Computed values

formula	symmetry	case	method	remark	result
gaseous NbF4(NCO)	-	name: tetrafluoro(isocyanato)niobium	ωB97X-D3(BJ)	-	zero-point energy 0.615 eV; highest vibrational frequency in the harmonic approximation 2366 cm-1
single-silanol-terminated (101) surface of α-cristobalite SiO₂ with a hydroxyl density of 4.9 nm⁻²	-	etch step (*O)3Zr(OH) + HF(g) → (*O)3ZrF + H2O(g) (HF replacing OH; Zr in place of the reacting Si atom), simulation cell of 1.63 nm²	rev-vdW-DF2//r²SCAN+rVV10	r2SCAN+rVV10 missed its lab check on barriers; a barrierless path may exist; a higher saddle may lie on the way; the saddle covers only a later part of the step	activation energy E_a referenced to the path's starting point 0.36 eV; energy of the transition state with respect to the infinitely separated reactants -1.11 eV; effective barrier (largest energy rise from an earlier to a later state along the pathway, including desorption) 0.97 eV
Ruddlesden-Popper Ba3Ti2O7	-	stress-free, space group Fmm2, the ideal Ruddlesden-Popper cell's axes a ≤ b	DFT-LDA	not checked against measurements	average inter-octahedral bond angle at the shared anions 177.6 deg
4H-SiC	P63mc	Cu on Si's site, 4H polytype, charge -1, spin 1, on the hexagonal site of Si, about C3v symmetry, nucleus: Si with 4 C at 1.85 to 1.90 Å, 3.06 Å from the atom with the most spin, mean of 6 alike	HSE06 hybrid DFT	not fully relaxed; the isotropic part lacks core polarization	eigenvalue of A(²⁹Si) closest to zero 4.19 MHz; ²⁹Si A-tensor principal component of second-largest magnitude 5.98 MHz; ²⁹Si principal hyperfine coupling constant of largest magnitude 6.14 MHz
CsCl-type YTl	Pm-3m	r2SCAN structure	HSE06 hybrid DFT	-	ballistic conductance per unit area across the (001) plane 0.402 ×10¹⁵ S/m²; ballistic conductance per unit area across the (110) plane 0.424 ×10¹⁵ S/m²; ballistic conductance per unit area across the (111) plane 0.421 ×10¹⁵ S/m²
near-interfacial H_i defect in an a-HfO₂/a-InGaZn₄O₇ stack	-	on the a-InGaZn₄O₇ side, 3.4 Å from interface 1, bonds: 1 O at charge +1, 2 Zn at charge -1, Fermi level at the valence band maximum of a-InGaZn₄O₇, chemical potential from H₂ molecules	r2SCAN meta-GGA	one site in one model; a charge may be bound only by the small cell; not checked against measurements	ΔE_f, charge state 0 2.19 eV
amorphous Si₃N₄, surface groups: 4.3 NH₂/nm² + 4.3 NH/nm²	-	reaction [C2H3O2]* + WF6 → F* + [C2H3O2]WF5 at a full inhibitor layer of acetic acid (bound by AcOH + NH2* → C2H3O2* + NH3; 4.3 per nm²), cell footprint 1.16 nm², gas pressure set to 10 Pa	transition-state theory on r²SCAN+rVV10	not checked against measurements; a higher saddle may lie on the way; from a constrained structure, not a true saddle; its edge-sharing tetrahedra may be unusually reactive; one patch of a glass that a learned potential made; the by-product is still bonded; the slab has a lower form; with estimated vibrations	log10 of the net rate per site in s⁻¹ at 250 °C, ignoring competing reactions -9.3; log10 of the net rate per site in s⁻¹ at 400 °C, ignoring competing reactions -7.3; log10 of the net rate per site in s⁻¹ at 550 °C, ignoring competing reactions -6.0
zinc-blende GeSi	F-43m	Be on Ge's site, ordered model, charge -2, no free-carrier scattering, 1e20 defects/cm³	r²SCAN + T-matrix and Boltzmann transport	this method missed its lab check on dopants that give free carriers; the real, disordered material conducts heat much less well	phonon thermal conductivity at 200 K 110 W m-1 K-1; phonon thermal conductivity at 400 K 62.5 W m-1 K-1; phonon thermal conductivity at 600 K 44.5 W m-1 K-1